wurtz-stannite CdAg2SiS4 (ion: Ag, by: vacancy, directions: 1) was studied in r2SCAN (on a learned potential's structures, which DFT didn't relax again where its forces were small, with any size correction from that potential's own relaxations), where its V_Ag hopping barrier E_mig for the easiest percolating pathway equals 0.49 eV. Within DFT (r2SCAN), HfSe (P4/nmm) is found to have an E_surf for the lowest-energy termination of the most easily formed face of 0.14 J/m^2 and a WF of the most easily formed facet in its most stable termination of 3.36 eV. Cd2SiS4 (#82) was studied in hybrid DFT (HSE06), where its formation energy equals -0.74 eV per atom. Co15Mn2Y2 (01-11) (#166) was studied in DFT (r2SCAN), where its γ_surf equals 2.20 J/m^2. ordered HgSe0.25S0.75 (#215) was studied in DFT (r2SCAN), where its net magnetic moment μ equals 0.00 μ_B/atom. ScY7Lu8O24 (#164) was studied in r2SCAN0, where its ρ_calc equals 7.09 g/cc and its energy above the lowest-energy combination of other phases equals 107 meV/atom. Within r2SCAN+rVV10, the (100) surface of Sr5Mn5O13 (P4/m) is found to have a γ_surf of 1.41 J/m^2. Within r2SCAN+rVV10, La4CoCu3 (Pmm2) is found to have a volume of 23.8 Å3/atom. Within DFT (r2SCAN), AlNiEr (#189) is found to have a modulus of rigidity (G) of 39 GPa and a Young's modulus E of 103 GPa. Within r2SCAN+rVV10, In2MgGeN4 (230) (#7) (remark: may be polar) is found to have a γ_surf of 1.87 J/m^2. Co6Sr11BaSi12O42 (#1) was studied in r2SCAN+U, where its bulk modulus equals 96 GPa. Pd13Se2 (#2) was studied in DFT (r2SCAN), where its elongation of the equilibrium crystal habit equals 1.06, its equilibrium crystal shape (ECS) flatness equals 1.177, its dominant facet family's share of the equilibrium crystal shape (ECS) area equals 25 %, its surface energy weighted by Wulff facet area fractions equals 1.11 J/m^2, its nanoparticle formation energy (size 5 nm) equals 0.062 eV per atom and its sphericity (Wulff construction) equals 0.93.